Computed values

Q: What does PBEsol give for RuRh4Al5 intermetallic [P4/mmm]?
A: The elastic stiffness coefficient c33 is 374.7 GPa, the elastic stiffness coefficient c44 is 119.8 GPa, the Poisson's ratio (Voigt–Reuss–Hill average) is 0.264, the longitudinal sound velocity vl (polycrystalline) is 6.749 km s⁻¹, the transverse acoustic velocity vT in polycrystalline form is 3.821 km s⁻¹ and the Debye temperature from elastic constants is 536.3 K.

Task: estimate the PBEsol result for In4PN2Sb [P-4m2].
Answer: elastic stiffness coefficient c33 96.12 GPa, elastic stiffness coefficient c44 19.26 GPa, Poisson's ratio (Voigt–Reuss–Hill average) 0.410, HV (empirical estimate) 2.275 GPa, longitudinal sound velocity vl (polycrystalline) 4.019 km s⁻¹ and transverse acoustic velocity vT in polycrystalline form 1.572 km s⁻¹

Q: What does rVV10 give for WSnS2Se2 [P-3m1]?
A: The elastic stiffness coefficient c33 is 42.69 GPa, the elastic stiffness coefficient c44 is 12.97 GPa and the Poisson's ratio (Voigt–Reuss–Hill average) is 0.262.

Q: What does HSE06 give for Ir4Cu intermetallic [I4/m]?
A: The elastic stiffness coefficient c33 is 531.2 GPa, the elastic stiffness coefficient c44 is 222.3 GPa, the Poisson's ratio (Voigt–Reuss–Hill average) is 0.267, the longitudinal sound velocity vl (polycrystalline) is 5.375 km s⁻¹, the transverse acoustic velocity vT in polycrystalline form is 3.029 km s⁻¹ and the Debye temperature from elastic constants is 420.2 K.

Q: What does PBEsol give for TiNbNi2Zn2 intermetallic [P-3m1]?
A: The elastic stiffness coefficient c33 is 318.9 GPa, the elastic stiffness coefficient c44 is 55.57 GPa, the Poisson's ratio (Voigt–Reuss–Hill average) is 0.302, the longitudinal sound velocity vl (polycrystalline) is 5.809 km s⁻¹, the transverse acoustic velocity vT in polycrystalline form is 3.094 km s⁻¹ and the Debye temperature from elastic constants is 436.2 K.

Task: estimate the r²SCAN result for Mo2Co3Cu intermetallic [R-3m] (remark: doubtful: the cells may be in different spin or electronic states, so their differences needn't come from the stated change).
Answer: elastic stiffness coefficient c33 359.6 GPa and elastic stiffness coefficient c44 75.64 GPa

Task: estimate the PBEsol result for calcium indium chromium fluoride (CaInCrF6) [P312].
Answer: elastic stiffness coefficient c33 29.17 GPa, elastic stiffness coefficient c44 9.87 GPa, largest single-site spin moment (m_max) 2.506 μ_B, Poisson's ratio (Voigt–Reuss–Hill average) 0.361, longitudinal sound velocity vl (polycrystalline) 3.657 km s⁻¹ and transverse acoustic velocity vT in polycrystalline form 1.707 km s⁻¹

Q: What does PBEsol give for silver lithium lanthanum phosphide (AgLi2LaP2) [P-3m1]?
A: The elastic stiffness coefficient c33 is 139.0 GPa, the elastic stiffness coefficient c44 is 30.32 GPa, the Poisson's ratio (Voigt–Reuss–Hill average) is 0.337, the longitudinal sound velocity vl (polycrystalline) is 4.489 km s⁻¹, the transverse acoustic velocity vT in polycrystalline form is 2.224 km s⁻¹ and the Debye temperature from elastic constants is 286.8 K.

Q: What does PBEsol give for aluminum cobalt phosphide (AlCo6P4) [P-6m2]?
A: The elastic stiffness coefficient c33 is 322.2 GPa, the elastic stiffness coefficient c44 is 79.19 GPa, the Poisson's ratio (Voigt–Reuss–Hill average) is 0.330, the longitudinal sound velocity vl (polycrystalline) is 7.151 km s⁻¹, the transverse acoustic velocity vT in polycrystalline form is 3.600 km s⁻¹ and the Debye temperature from elastic constants is 542.3 K.

Q: What does PBEsol give for YIn6GaN8 [P3m1]?
A: The elastic stiffness coefficient c33 is 224.9 GPa, the elastic stiffness coefficient c44 is 37.35 GPa, the Poisson's ratio (Voigt–Reuss–Hill average) is 0.340, the longitudinal sound velocity vl (polycrystalline) is 5.535 km s⁻¹, the transverse acoustic velocity vT in polycrystalline form is 2.725 km s⁻¹ and the Debye temperature from elastic constants is 367.3 K.

Q: What does PBEsol give for strontium aluminum antimonide (SrAl2Sb2) [R-3m]?
A: The elastic stiffness coefficient c33 is 68.00 GPa, the elastic stiffness coefficient c44 is 28.55 GPa, the Poisson's ratio (Voigt–Reuss–Hill average) is 0.260, the longitudinal sound velocity vl (polycrystalline) is 4.344 km s⁻¹, the transverse acoustic velocity vT in polycrystalline form is 2.474 km s⁻¹ and the Debye temperature from elastic constants is 264.8 K.

Task: estimate the PBEsol result for AgHg2AlS4 [I-42m].
Answer: elastic stiffness coefficient c33 76.84 GPa, elastic stiffness coefficient c44 24.35 GPa, Poisson's ratio (Voigt–Reuss–Hill average) 0.376, longitudinal sound velocity vl (polycrystalline) 3.876 km s⁻¹, transverse acoustic velocity vT in polycrystalline form 1.728 km s⁻¹ and Debye temperature from elastic constants 204.4 K